Computed values

- LuTaP2 (space group P63/mmc): r²SCAN formation energy per atom -1.24 eV per atom